| Crystal | Symmetry | System | experiment | Functional | Remark | Result |
|---|---|---|---|---|---|---|
| SrAl₂TiO₆ | #155 | - | - | rigid-ion Morse (force field) | - | lowest zone-centre optic mode frequency (negative when imaginary) -208.6 1/cm |
| Ba₂PbSnO₆ | #225 | - | - | DFT-PBE | - | lowest zone-centre optic mode frequency (negative when imaginary) -126.7 1/cm |
| KNbO₃ | #99 | -1.5% uniaxial deformation along [110] | unstrained KNbO3 (Amm2): electronic permittivity 4.69, refractive index 2.33 (at 633 nm) | r2SCAN+D3(BJ)-ATM | - | lowest zone-centre optic mode frequency (negative when imaginary) -69.36 1/cm; average high-frequency dielectric constant 5.051; mean long-wavelength refractive index 2.247 |
| Pd₅CuSn₆ | #164 | - | - | DFT-PBEsol | - | lowest zone-centre optic mode frequency (negative when imaginary) 49.78 1/cm |
| Ga2AlPAs2 | Pm | - | - | MACE-MPA-0 (machine-learned potential) | - | lowest zone-centre optic mode frequency (negative when imaginary) 64.38 1/cm |
| Al2AsBi | P3m1 | - | - | DFT-PBE | - | lowest zone-centre optic mode frequency (negative when imaginary) 44.20 1/cm |
| CaTeO₄ | #63 | - | - | DFT-r2SCAN | - | lowest zone-centre optic mode frequency (negative when imaginary) 35.99 1/cm |
| B₃AlN₂P₂ | #156 | - | - | MACE-MPA-0 (machine-learned potential) | - | lowest zone-centre optic mode frequency (negative when imaginary) 133.1 1/cm |
| Ba₂ZrSnO₆ | #123 | biaxial ε∥ = +3%, (100) plane | - | DFT-PBEsol | doubtful | lowest zone-centre optic mode frequency (negative when imaginary) 31.08 1/cm |
| MnNi₃Al₂ | #123 | - | - | DFT-PBEsol | - | lowest zone-centre optic mode frequency (negative when imaginary) 140.8 1/cm |
| LiCu₃O₈ | #38 | - | - | DFT-PBEsol | - | lowest zone-centre optic mode frequency (negative when imaginary) 59.98 1/cm |
| KMgLaMoO₆ | #216 | - | - | PET-OMAD-S+D3(BJ) (machine-learned potential) | - | lowest zone-centre optic mode frequency (negative when imaginary) -171.0 1/cm |